Q: What does r2SCAN meta-GGA give for a scandium dopant on a magnesium site adjacent to a scandium dopant on a magnesium site in periclase (magnesium oxide) (global-minimum configuration found for each charge state) (remark: the pair may not be bound; not checked against measurements)?
A: The (+1/+2) defect level above the top of the valence band is 4.24 eV, the dε(+2/+1)/dP, referenced to the VBM is -6 meV/GPa and the pressure coefficient of E_C − ε(+2/+1) is 68 meV/GPa.

Task: estimate the DFT (PBEsol) result for As solute atom at the [1-10]-axis Σ3 symmetric tilt CSL boundary on the (112) plane of bcc Mo (1 solute atom per 0.73 nm²) (remark: only its sign in r2SCAN was checked against measurements).
Answer: Rice-Wang change in cleavage work per impurity atom (negative when embrittling), impurity at its minimum-energy site on either cleaved surface -2.29 eV

Task: estimate the LAK on r2SCAN geometries result for a Ga atom (bonded to 4 O; 3.47 Å from the defect) at an O vacancy (charge 0; the missing O was bonded to 3 In; nearest metals In at 1.7 Å, In at 2.0 Å, In at 2.3 Å, Ga at 3.0 Å and Ga at 3.5 Å) in a-InGaZnO (In:Ga:Zn = 3:2:1) (remark: such values missed their lab check; a learned potential made the glass).
Answer: ⁷¹Ga quadrupole coupling C_Q (eQV_zz/h) 21.2 MHz

Task: estimate the r2SCAN meta-GGA result for a Ga atom (bonded to 4 O; 3.84 Å from the defect) at interstitial H (charge +1; as a hydroxyl; nearest metals Zn at 2.4 Å, Ga at 2.5 Å, In at 2.7 Å, Zn at 2.8 Å and Zn at 2.9 Å) in a-InGaZnO (In:Ga:Zn = 1:2:1) (remark: such values missed their lab check; a learned potential made the glass).
Answer: ⁷¹Ga quadrupole coupling C_Q (eQV_zz/h) 19.0 MHz and quadrupolar asymmetry parameter η_Q 0.46

Task: estimate the r2SCAN+rVV10 result for an isolated AlN(0001) slab of 6 cation planes built from the P6_3mc wurtzite phase (2×2 slab, positive and negative faces covered with NH2⁻ and H⁺, respectively, at 1 per 33 Å² each) (remark: not checked against measurements; without spin, though a triplet is lower in r2SCAN+rVV10; includes the effect of the field from its faces' net charge; it may have no barrier to the lower form; only metastable).
Answer: surface excess stress per side of the slab, parallel to the 6.20 Å cell axis (negative if compressive) -4.38 N/m, excess in-plane normal force per unit width per face perpendicular to the 6.20 Å cell edge (positive in tension) -3.51 N/m and absolute in-plane excess shear stress per surface parallel to the 6.20 Å cell edge 0.76 N/m

Q: What does r2SCAN meta-GGA give for O vacancy close to the Si(001)/Si4O5N2 interface (d_int = 4.7 Å (in a-Si4O5N2, from interface #1)) (remark: one site in one model; one charge is only metastable; the defect moves or rebonds away from this site; its rebonding leaves an atom further out short of a bond; the same calculation in HSE06 missed its lab check)?
A: The E(+2/+1) − E_V, with E_V of Si is -0.69 eV.

Q: What does r2SCAN+rVV10 give for a C atom (in C5H5; bonded to H and 2 C; one of 3 alike) of reacted MgCp2 (turned into C10H10ClMg (with Cl from the slab, on Cl and Si)) on dimerized (100) surface of Si0.5Ge0.5 with (2×1) periodicity and one chlorine atom adsorbed on each dimer atom (surface coverage 0.82 nm⁻²) (remark: one random arrangement of the alloy; other products may be lower)?
A: The internuclear distance of the carbon-hydrogen bond is 1.08 Å, the shortest C-C bond distance is 1.36 Å, the largest bonded C–C distance is 1.45 Å and the height relative to the topmost heavy atom of the surface before adsorption is -0.1 Å.

Q: What does HSE06 hybrid DFT give for a tin dopant on a hafnium site adjacent to the lithium interstitial in monoclinic hafnium oxide (net magnetization 0 μB (q = +1), 1 μB (q = 0)) (remark: one charge is never the lowest (negative U); from an extrapolated curve; such barriers missed their lab check, and real ones can be far lower)?
A: The classical electron capture barrier at charge +1 from the configuration coordinate diagram is 0.00 eV and the Marcus electron-capture barrier, q = +1 is 0.00 eV.

Task: estimate the CCSD(T)//ωB97X-D3(BJ) result for the gas-phase dissociative ionization e⁻ + Nb(vinyl)Cl4 → Nb(vinyl)Cl3 + Cl⁺ + 2 e⁻ (remark: not checked against measurements; some of this molecule's thresholds have a large triples correction).
Answer: thermodynamic threshold (T = 0 K) 16.04 eV

Task: estimate the LC-ωPBE-D3(BJ)/SMD//B3LYP-D4 result for the aqueous cleavage of the Si-O bond of Si(CH=CH2)(CH3)2-OSiH3 (a cluster model of a silylated oxide or low-k film) by HF with H3O⁺ (3 additional explicit water molecules, 1 M preassociated etchant, direct pathway without adduct formation) (remark: this method missed its lab check; the change with temperature is unreliable).
Answer: log10(k_Eyring/s⁻¹) per bond at 80 °C with 1 mol/L pre-associated etchant -0.9

Q: What does RPBE//rev-vdW-DF2 give for IrO3 on the (100) surface of iridium (remark: the same calculation in rev-vdW-DF2 missed its lab check on binding energies; some starts fell apart, so it may be short-lived)?
A: The G_ads (harmonic), 10 Pa, 200 °C is -0.99 eV, the G_ads (harmonic), 10 Pa, 300 °C is -0.69 eV and the G_ads (harmonic), 10 Pa, 400 °C is -0.40 eV.

Task: estimate the HSE06//r2SCAN+rVV10 result for a single Na atom adsorbed on monolayer 1T-HfS2 (remark: the same calculation in r2SCAN+rVV10 missed its lab check on barriers; the program warned about an electronic state; may depend on the cell and k-mesh).
Answer: minimum activation energy for surface diffusion by hopping 0.129 eV

Q: What does harmonic transition-state theory on RPBE//rev-vdW-DF2 give for the reaction IrCl(CO)3* → IrCl(CO)2* + CO* on Si-terminated IrSi(011) (axes b < a < c) precovered with 19.1 Ir per nm² (slab area 1.57 × 10⁻¹⁴ cm² per cell) (remark: may be too fast, as any rise to the separated fragments isn't counted)?
A: The log10 of the reactive uptake coefficient per gas-surface collision at T = 300 °C is 0.0.

Q: What does transition-state theory on r2SCAN+rVV10 with PBEsol's prefactor give for a single Hf atom adsorbed at a close-packed step of Ta(110) (remark: this method missed its lab check on barriers; the program warned about an electronic state; the slab's magnetism may be an artefact)?
A: The single-path rate of adatom descent at the step via the hopping mechanism at 25 °C is 1.4e-16 s⁻¹, the single-path rate of adatom descent at the step via the hopping mechanism at 100 °C is 6.2e-11 s⁻¹, the single-path rate of adatom descent at the step via the hopping mechanism at 250 °C is 0.00017 s⁻¹ and the single-path rate of adatom descent at the step via the hopping mechanism at 400 °C is 0.62 s⁻¹.

Task: estimate the r2SCAN meta-GGA result for MgZnO2 (Pmc21) with Al on 12.5% of the Mg sites (2.6×10²¹ cm⁻³) (ordered alloy, periodic array of neutral dopants, at the undoped r2SCAN lattice, no spin-orbit coupling) (remark: not checked against measurements).
Answer: calculated band gap E_g of the undoped host 2.657 eV

Q: What does transition-state theory with Eckart tunneling on PW6B95-D3(BJ)//ωB97X-D3(BJ) give for gas-phase abstraction from Ga(CH3)3 by NH2 to form Ga(CH2)(CH3)2 and NH3?
A: The log10 k_HPL at 100 °C (k in cm³/molecule/s) is -15.5, the log10 k_HPL at 200 °C (k in cm³/molecule/s) is -15.1, the log10 k_HPL at 300 °C (k in cm³/molecule/s) is -14.7 and the log10 k_HPL at 400 °C (k in cm³/molecule/s) is -14.4.

Q: What does RPBE on rescaled r2SCAN geometries give for a substrate-free layer, 1.73 nm thick, parallel to the (100) plane of tetragonal NbAs (niobium arsenide) in No. 109 (thickness of 10 atomic planes) (remark: functionals differ widely on its moments)?
A: The density of states at the Fermi level is 0.407 states/(eV atom).

Task: estimate the DFT (PBEsol) result for the band of the O-H stretch of weakly hydrogen-bonded OH bonded to Si (the lower in wavenumber of 2 such; one mode per cell) at the reacting site before the step O-H* + SiH3(NiPr2) → O-SiH3* + HNiPr2 on hydroxylated (101) face of α-cristobalite SiO2 with 4.9 OH nm⁻² present as single silanols (computational cell 1.6 nm² in area).
Answer: average interatomic distance in the bonds that stretch 0.984 Å

Q: What does r2SCAN+rVV10//rev-vdW-DF2 give for Ni(tmeda)Cl2* + Al(CH3)2Cl* -> Ni(tmeda)Cl* + Al(CH3)2Cl2* on the Al-terminated (10-11) surface of Ni2Al3 (tmeda: tetramethylethylenediamine) (remark: this method puts whole depositions too far uphill)?
A: The energy change of the surface reaction, each species adsorbed on its own is -0.30 eV.

Q: What does r2SCAN meta-GGA give for amorphous ZrB2 with one Zr atom replaced by Pd (avg. over sites) (remark: not checked against measurements; a learned potential made the glass)?
A: The substitutional energy with respect to bulk palladium and bulk zirconium is 1.82 eV.

Q: What does optB88-vdW on rev-vdW-DF2 geometries give for an ordered monolayer of the sulfonic acid C10H5F17O3S (R-SO3H → RSO3* + H*, R = 1H,1H,2H,2H-perfluorodecyl, H* on a surface anion) on clean β-Ga2O3 (010) surface (1.46 molecules per square nanometre, with 1 in the computational cell) (remark: this kind of calculation missed its lab check; such changes were mostly too negative)?
A: The vacuum level shift ΔE_vac on coating, excluding band bending is -0.19 eV.

Q: What does DD-r2SCAN give for an aluminum dopant on a silicon site adjacent to an oxygen dopant on a nitrogen site in beta-silicon nitride (N site, CN = 3 (Si), d_avg = 1.73 Å, M = 0 μB (q = 0), 1 μB (q = -1)) (remark: one charge is never the lowest (negative U); one vibration describes it poorly; such values missed their lab check)?
A: The dimensionless Huang–Rhys coupling constant S for the defect relaxing in charge state 0 from its charge -1 geometry is 50, the effective harmonic phonon energy of the q = 0 potential energy curve in the 0/-1 configuration coordinate diagram is 68 meV, the effective harmonic phonon energy of the q = -1 potential energy curve in the 0/-1 configuration coordinate diagram is 39 meV and the full width at half maximum of the emission band at 0 K for hole capture at charge -1 is 0.59 eV.

Task: estimate the r2SCAN meta-GGA result for an ordered alloy with Ge on 1 of 8 Ga sites in GaN in P63mc (wurtzite structure, neutral Ga7GeN8 cell of symmetry P3m1, in tension along [0001], other stresses relaxed) (remark: run without spin, though a magnetic state lies lower at the highest stress).
Answer: strain perpendicular to both the pulling direction and [2-1-10] at 11.9% axial extension -1.9 %, strain perpendicular to both the pulling direction and [2-1-10] at 12.5% axial extension -2.0 %, strain perpendicular to both the pulling direction and [2-1-10] at 13.1% axial extension -2.0 %, strain perpendicular to both the pulling direction and [2-1-10] at 13.8% axial extension -2.0 %, strain perpendicular to both the pulling direction and [2-1-10] at 14.4% axial extension -2.0 % and strain perpendicular to both the pulling direction and [2-1-10] at 15% axial extension -2.0 %

Task: estimate the DFT-LDA result for an α-In2Se3-type monolayer of GaInSe2Te with Se-Ga-Te-In-Se stacking from the bottom (opposite-polarity state, independently optimized lattice, zero at the polar form with the fourfold cation beneath) (remark: not checked against measurements; rough, as the gap is nearly or fully closed; the gap closes away from the polar form, so it's sensitive to the k-mesh).
Answer: ΔE_tot w.r.t. the polar polymorph 204.40 meV per 5-atom cell

Q: What does r2SCAN meta-GGA give for an In atom (bonded to 4 O and 1 H; to 5 O without the defect; 2.10 Å from the defect) at an O vacancy holding one H (charge +1; as H on metal; the missing O was bonded to 3 In and 1 Ga; nearest metals In at 2.0 Å, In at 2.1 Å, Ga at 2.4 Å, In at 2.6 Å and In at 3.8 Å) in amorphous In-Ga oxide (In:Ga = 1:1) (remark: such values missed their lab check, which had only other elements; a learned potential made the glass)?
A: The ¹¹⁵In nuclear quadrupole coupling constant (C_Q) is -223 MHz and the quadrupolar asymmetry parameter η_Q is 0.83.

Task: estimate the HSE06 hybrid DFT result for an aluminum dopant on a zirconium site adjacent to a nitrogen dopant on an oxygen site in HfZrO4 (HZO) in No. 7 (polar orthorhombic phase, Hf and Zr in alternate (001) planes, charge -1, spin 1/2, on the O site with 1 Hf and 2 Zr at a mean 2.11 Å, about C1 symmetry, nucleus: Zr with 6 O at 2.02 to 2.35 Å and 1 N at 2.25 Å, 2.25 Å from the atom with the most spin) (remark: the isotropic part is numerically unsure by about 3 MHz; the isotropic part lacks core polarization).
Answer: A(⁹¹Zr) principal value (smallest in magnitude) 9.51 MHz, A(⁹¹Zr) principal value (middle in magnitude) 11.1 MHz and A(⁹¹Zr) principal value (largest in magnitude) 12.3 MHz

Task: estimate the harmonic transition-state theory on optB88-vdW//rev-vdW-DF2 result for the reaction Rh(acac)(cod)* → Rh(cyclo[CCH2CH2CHCHCH2CH2CH])(acac)* + H* on Rh(211) precovered with 5.6 Al per nm² (1.78 nm² cell, acac: acetylacetonate, cod: 1,5-cyclooctadiene) (remark: the same calculation in rev-vdW-DF2 missed its lab check on clean surfaces' barriers; it may split as it lands; may be too fast, as any rise to the separated fragments isn't counted).
Answer: log10(k_f/s⁻¹) at 200 °C 7.7, log10(k_f/s⁻¹) at 300 °C 8.9 and log10(k_f/s⁻¹) at 400 °C 9.8

Q: What does DFT (PBEsol) give for rutile-structured TiO2 with Sb-for-Ti and N-for-O substitutions (1 and 1, respectively, per 16-f.u. supercell) (most stable configuration found, fully relaxed cell, monoclinic Cm, parent rutile axes with a ≤ b, monodomain, constant strain, T = 0 K) (remark: the same calculation in r2SCAN+rVV10 missed its lab check; functionals disagree on whether it's polar; the cell is polar, so this may be a frozen ferroelectric's response; undoped rutile TiO2 comes out much too soft)?
A: The average total (electronic + ionic) dielectric constant is 290, the ε_a(0) is 228, the static relative permittivity along the b axis is 228 and the total (ionic + electronic) dielectric constant in the c direction is 414.

Q: What does RPBE//rev-vdW-DF2 give for the reaction Al(C2H5)3* + RuCl2(CO)3* → Al(C2H5)3Cl* + RuCl(CO)3* on the Al/Ru-terminated RuAl(110) surface (remark: this method puts whole depositions too far uphill; a bond is so stretched that an adsorbate may be little more than its pieces)?
A: The energy change of the surface reaction, each species adsorbed on its own is 0.08 eV.

Task: estimate the binary-encounter-Bethe (BEB) theory on G0W0 levels//ωB97X-D3(BJ) result for gaseous C5Me5H (name: pentamethylcyclopentadiene) (remark: this method missed its lab check).
Answer: maximum total ionisation cross section by electron impact 27.5 Å²

Task: estimate the HISS result for interstitial O near the interface of amorphous HfO2 on amorphous InGa3Zn2O8 (3.4 Å into the amorphous HfO2 from interface 2, bonded to 2 Hf + 1 O at charge +2, bonded to 3 Hf at charge -2) (remark: one site in one model; shallow levels aren't counted; includes a wider rearrangement of the stack; the defect moves or rebonds away from this site; its depth differs with its charge).
Answer: stable charge state at the a-InGa3Zn2O8 VBM 2 e and thermodynamically stable charge state for E_F at the a-InGa3Zn2O8 CBM -2 e

Q: What does r2SCAN with HSE06 band edges give for a nickel dopant on a tin site in tetragonal Zn2SnO4 (zinc orthostannate) in No. 91 (chemical potentials referenced to the elemental phases) (remark: not checked against measurements)?
A: The defect formation energy at mid-gap is 3.09 eV and the most stable charge state with the Fermi level at midgap is 0.00 e.